Calculated properties

Holes in Ba6Mg7F26 [Immm] was studied in r²SCAN+SOC (remark: The holes are so heavy that they may hop rather than move in bands, which the calculation assumes), where its Seebeck coefficient S at T = 900 K and doping concentration 1e+18 cm⁻³ equals 816 uV/K, its Seebeck coefficient S at T = 900 K and doping concentration 1e+19 cm⁻³ equals 618 uV/K, its Seebeck coefficient S at T = 900 K and doping concentration 1e+20 cm⁻³ equals 420 uV/K and its Seebeck coefficient S at T = 900 K and doping concentration 1e+21 cm⁻³ equals 224 uV/K.
N-type carriers in rock salt hafnium carbide [Fm$\bar{3}$m] was studied in r²SCAN+SOC (remark: The undoped crystal's own electrons and holes change the coefficient by 10 μV/K or more up to 10²¹ per cm³ at 300 K, up to 10²¹ at 600 K and up to 10²¹ at 900 K, and the second set's often at heavier doping and lower temperature too. Those values hang on the overlap, and on giving electrons and holes the same relaxation time. r2SCAN can close a real gap. HSE06 gives these bands no gap), where its Seebeck coefficient S at T = 900 K and doping concentration 1e+18 cm⁻³ equals -24 uV/K, its Seebeck coefficient S at T = 900 K and doping concentration 1e+19 cm⁻³ equals -24 uV/K, its Seebeck coefficient S at T = 900 K and doping concentration 1e+20 cm⁻³ equals -24 uV/K and its Seebeck coefficient S at T = 900 K and doping concentration 1e+21 cm⁻³ equals -27 uV/K.
Within HSE06+SOC, n-type carriers in α-strontium uranate (remark: The electrons are so heavy that they may hop rather than move in bands, which the calculation assumes) is found to have a Seebeck coefficient S at T = 900 K and doping concentration 1e+18 cm⁻³ of -872 uV/K, a Seebeck coefficient S at T = 900 K and doping concentration 1e+19 cm⁻³ of -673 uV/K, a Seebeck coefficient S at T = 900 K and doping concentration 1e+20 cm⁻³ of -475 uV/K and a Seebeck coefficient S at T = 900 K and doping concentration 1e+21 cm⁻³ of -274 uV/K.
Holes in the valence band of pyrargyrite silver thioantimonite [R3c] was studied in HSE06+SOC, where its Seebeck coefficient S at T = 900 K and doping concentration 1e+18 cm⁻³ equals 543 uV/K, its Seebeck coefficient S at T = 900 K and doping concentration 1e+19 cm⁻³ equals 346 uV/K and its Seebeck coefficient S at T = 900 K and doping concentration 1e+20 cm⁻³ equals 164 uV/K.
Within r²SCAN+SOC, holes in the valence band of Bi$_7$Ta$_3$O$_{18}$ [C2/m] is found to have a Seebeck coefficient S at T = 900 K and doping concentration 1e+18 cm⁻³ of 701 uV/K, a Seebeck coefficient S at T = 900 K and doping concentration 1e+19 cm⁻³ of 502 uV/K, a Seebeck coefficient S at T = 900 K and doping concentration 1e+20 cm⁻³ of 304 uV/K and a Seebeck coefficient S at T = 900 K and doping concentration 1e+21 cm⁻³ of 107 uV/K.
Holes in the valence band of GaSnF$_4$ [C2/m] was studied in HSE06+SOC, where its Seebeck coefficient S at T = 900 K and doping concentration 1e+18 cm⁻³ equals 806 uV/K, its Seebeck coefficient S at T = 900 K and doping concentration 1e+19 cm⁻³ equals 608 uV/K, its Seebeck coefficient S at T = 900 K and doping concentration 1e+20 cm⁻³ equals 409 uV/K and its Seebeck coefficient S at T = 900 K and doping concentration 1e+21 cm⁻³ equals 210 uV/K.
N-type carriers in ordered Hg$_{0.5}$Cd$_{0.5}$Te [Pmn2$_1$] was studied in r²SCAN+SOC (remark: The undoped crystal's own electrons and holes change the coefficient by 10 μV/K or more up to 10¹⁸ per cm³ at 600 K and up to 10¹⁸ at 900 K, and the second set's often at heavier doping and lower temperature too. Those values hang on the gap, and on giving electrons and holes the same relaxation time. r2SCAN usually makes a gap too narrow. HSE06 gives these bands a gap of 0.45 eV), where its Seebeck coefficient S at T = 900 K and doping concentration 1e+18 cm⁻³ equals -107 uV/K and its Seebeck coefficient S at T = 900 K and doping concentration 1e+19 cm⁻³ equals -107 uV/K.
Within r²SCAN+SOC, n-type carriers in Ca$_4$Bi$_2$Te [I$\bar{4}$2d] (remark: The undoped crystal's own electrons and holes change the coefficient by 10 μV/K or more up to 10¹⁹ per cm³ at 900 K, and the second set's often at heavier doping and lower temperature too. Those values hang on the gap, and on giving electrons and holes the same relaxation time. r2SCAN usually makes a gap too narrow. HSE06 gives these bands a gap of 1.19 eV) is found to have a Seebeck coefficient S at T = 900 K and doping concentration 1e+18 cm⁻³ of -156 uV/K, a Seebeck coefficient S at T = 900 K and doping concentration 1e+19 cm⁻³ of -599 uV/K, a Seebeck coefficient S at T = 900 K and doping concentration 1e+20 cm⁻³ of -415 uV/K and a Seebeck coefficient S at T = 900 K and doping concentration 1e+21 cm⁻³ of -219 uV/K.
Holes in the valence band of LiSr$_2$SiO$_4$F [P2$_1$/m] was studied in HSE06+SOC, where its Seebeck coefficient S at T = 900 K and doping concentration 1e+18 cm⁻³ equals 807 uV/K, its Seebeck coefficient S at T = 900 K and doping concentration 1e+19 cm⁻³ equals 609 uV/K, its Seebeck coefficient S at T = 900 K and doping concentration 1e+20 cm⁻³ equals 411 uV/K and its Seebeck coefficient S at T = 900 K and doping concentration 1e+21 cm⁻³ equals 219 uV/K.
Within r²SCAN+SOC, electrons in SrLaAgSeS2 [Cmcm] is found to have a Seebeck coefficient S at T = 900 K and doping concentration 1e+18 cm⁻³ of -657 uV/K, a Seebeck coefficient S at T = 900 K and doping concentration 1e+19 cm⁻³ of -459 uV/K, a Seebeck coefficient S at T = 900 K and doping concentration 1e+20 cm⁻³ of -264 uV/K and a Seebeck coefficient S at T = 900 K and doping concentration 1e+21 cm⁻³ of -91 uV/K.
Within r²SCAN+SOC, n-type carriers in CaTi$_2$O$_5$ [C2] is found to have a Seebeck coefficient S at T = 900 K and doping concentration 1e+18 cm⁻³ of -686 uV/K, a Seebeck coefficient S at T = 900 K and doping concentration 1e+19 cm⁻³ of -488 uV/K, a Seebeck coefficient S at T = 900 K and doping concentration 1e+20 cm⁻³ of -293 uV/K and a Seebeck coefficient S at T = 900 K and doping concentration 1e+21 cm⁻³ of -120 uV/K.
Holes in wurtzite CdSe [P63mc] was studied in r²SCAN+SOC (remark: The undoped crystal's own electrons and holes change the coefficient by 10 μV/K or more up to 10¹⁸ per cm³ at 900 K, and the second set's often at heavier doping and lower temperature too. Those values hang on the gap, and on giving electrons and holes the same relaxation time. r2SCAN usually makes a gap too narrow. HSE06 gives these bands a gap of 1.45 eV), where its Seebeck coefficient S at T = 900 K and doping concentration 1e+18 cm⁻³ equals 655 uV/K, its Seebeck coefficient S at T = 900 K and doping concentration 1e+19 cm⁻³ equals 478 uV/K, its Seebeck coefficient S at T = 900 K and doping concentration 1e+20 cm⁻³ equals 286 uV/K and its Seebeck coefficient S at T = 900 K and doping concentration 1e+21 cm⁻³ equals 130 uV/K.
Within HSE06+SOC, n-type carriers in BaIr$_4$S$_8$ [C2/m] is found to have a Seebeck coefficient S at T = 900 K and doping concentration 1e+18 cm⁻³ of -732 uV/K, a Seebeck coefficient S at T = 900 K and doping concentration 1e+19 cm⁻³ of -534 uV/K, a Seebeck coefficient S at T = 900 K and doping concentration 1e+20 cm⁻³ of -337 uV/K and a Seebeck coefficient S at T = 900 K and doping concentration 1e+21 cm⁻³ of -142 uV/K.
N-type carriers in calcium acid pyrophosphate (CaH$_2$P$_2$O$_7$) [C2/c] was studied in r²SCAN+SOC, where its Seebeck coefficient S at T = 900 K and doping concentration 1e+18 cm⁻³ equals -556 uV/K, its Seebeck coefficient S at T = 900 K and doping concentration 1e+19 cm⁻³ equals -359 uV/K and its Seebeck coefficient S at T = 900 K and doping concentration 1e+20 cm⁻³ equals -174 uV/K.
Within r²SCAN+SOC, holes in the valence band of diopside-type CaMgGe$_2$O$_6$ is found to have a Seebeck coefficient S at T = 900 K and doping concentration 1e+18 cm⁻³ of 807 uV/K, a Seebeck coefficient S at T = 900 K and doping concentration 1e+19 cm⁻³ of 609 uV/K, a Seebeck coefficient S at T = 900 K and doping concentration 1e+20 cm⁻³ of 411 uV/K and a Seebeck coefficient S at T = 900 K and doping concentration 1e+21 cm⁻³ of 215 uV/K.
Within HSE06+SOC, n-type carriers in B1 yttrium bismuthide is found to have a Seebeck coefficient S at T = 900 K and doping concentration 1e+18 cm⁻³ of -19 uV/K, a Seebeck coefficient S at T = 900 K and doping concentration 1e+19 cm⁻³ of -19 uV/K, a Seebeck coefficient S at T = 900 K and doping concentration 1e+20 cm⁻³ of -19 uV/K and a Seebeck coefficient S at T = 900 K and doping concentration 1e+21 cm⁻³ of -23 uV/K.
Within HSE06+SOC, electrons in Cs2RbBiF6 [Fm-3m] (remark: The electrons are so heavy that they may hop rather than move in bands, which the calculation assumes) is found to have a Seebeck coefficient S at T = 900 K and doping concentration 1e+18 cm⁻³ of -792 uV/K, a Seebeck coefficient S at T = 900 K and doping concentration 1e+19 cm⁻³ of -594 uV/K, a Seebeck coefficient S at T = 900 K and doping concentration 1e+20 cm⁻³ of -394 uV/K and a Seebeck coefficient S at T = 900 K and doping concentration 1e+21 cm⁻³ of -186 uV/K.
Holes in ZnWO4 [P2/c] was studied in r²SCAN+SOC, where its Seebeck coefficient S at T = 900 K and doping concentration 1e+18 cm⁻³ equals 846 uV/K, its Seebeck coefficient S at T = 900 K and doping concentration 1e+19 cm⁻³ equals 648 uV/K, its Seebeck coefficient S at T = 900 K and doping concentration 1e+20 cm⁻³ equals 450 uV/K and its Seebeck coefficient S at T = 900 K and doping concentration 1e+21 cm⁻³ equals 252 uV/K.
Holes in the valence band of Bi$_2$Sn$_5$S$_8$ [P$\bar{3}$m1] was studied in r²SCAN+SOC (remark: The undoped crystal's own electrons and holes change the coefficient by 10 μV/K or more up to 10²⁰ per cm³ at 300 K, up to 10²⁰ at 600 K and up to 10²⁰ at 900 K, and the second set's often at heavier doping and lower temperature too. Those values hang on the overlap, and on giving electrons and holes the same relaxation time. r2SCAN can close a real gap. HSE06 gives these bands no gap), where its Seebeck coefficient S at T = 900 K and doping concentration 1e+18 cm⁻³ equals 46 uV/K, its Seebeck coefficient S at T = 900 K and doping concentration 1e+19 cm⁻³ equals 47 uV/K, its Seebeck coefficient S at T = 900 K and doping concentration 1e+20 cm⁻³ equals 59 uV/K and its Seebeck coefficient S at T = 900 K and doping concentration 1e+21 cm⁻³ equals 64 uV/K.
Within HSE06+SOC, holes in the valence band of mercury telluride (HgTe) [P3$_2$21] is found to have a Seebeck coefficient S at T = 900 K and doping concentration 1e+18 cm⁻³ of 336 uV/K, a Seebeck coefficient S at T = 900 K and doping concentration 1e+19 cm⁻³ of 465 uV/K, a Seebeck coefficient S at T = 900 K and doping concentration 1e+20 cm⁻³ of 274 uV/K and a Seebeck coefficient S at T = 900 K and doping concentration 1e+21 cm⁻³ of 109 uV/K.
Holes in the valence band of Li$_2$In$_2$SiS$_6$ [Cc] was studied in r²SCAN+SOC, where its Seebeck coefficient S at T = 900 K and doping concentration 1e+18 cm⁻³ equals 754 uV/K, its Seebeck coefficient S at T = 900 K and doping concentration 1e+19 cm⁻³ equals 555 uV/K, its Seebeck coefficient S at T = 900 K and doping concentration 1e+20 cm⁻³ equals 358 uV/K and its Seebeck coefficient S at T = 900 K and doping concentration 1e+21 cm⁻³ equals 170 uV/K.
Electrons in Sc2TiRh5B2 [P4/mbm] was studied in r²SCAN+SOC (remark: The undoped crystal's own electrons and holes change the coefficient by 10 μV/K or more up to 10²¹ per cm³ at 300 K, up to 10²¹ at 600 K and up to 10²¹ at 900 K, and the second set's often at heavier doping and lower temperature too. Those values hang on the overlap, and on giving electrons and holes the same relaxation time. r2SCAN can close a real gap), where its Seebeck coefficient S at T = 900 K and doping concentration 1e+18 cm⁻³ equals -11 uV/K, its Seebeck coefficient S at T = 900 K and doping concentration 1e+19 cm⁻³ equals -11 uV/K, its Seebeck coefficient S at T = 900 K and doping concentration 1e+20 cm⁻³ equals -12 uV/K and its Seebeck coefficient S at T = 900 K and doping concentration 1e+21 cm⁻³ equals -12 uV/K.
Within HSE06+SOC, electrons in Cs4PbCl6 [R-3c] (remark: The electrons are so heavy that they may hop rather than move in bands, which the calculation assumes) is found to have a Seebeck coefficient S at T = 900 K and doping concentration 1e+18 cm⁻³ of -725 uV/K, a Seebeck coefficient S at T = 900 K and doping concentration 1e+19 cm⁻³ of -526 uV/K, a Seebeck coefficient S at T = 900 K and doping concentration 1e+20 cm⁻³ of -327 uV/K and a Seebeck coefficient S at T = 900 K and doping concentration 1e+21 cm⁻³ of -113 uV/K.
Within HSE06+SOC, holes in the valence band of C5A3 (pentacalcium trialuminate) (remark: The holes are so heavy that they may hop rather than move in bands, which the calculation assumes) is found to have a Seebeck coefficient S at T = 900 K and doping concentration 1e+18 cm⁻³ of 856 uV/K, a Seebeck coefficient S at T = 900 K and doping concentration 1e+19 cm⁻³ of 658 uV/K, a Seebeck coefficient S at T = 900 K and doping concentration 1e+20 cm⁻³ of 460 uV/K and a Seebeck coefficient S at T = 900 K and doping concentration 1e+21 cm⁻³ of 263 uV/K.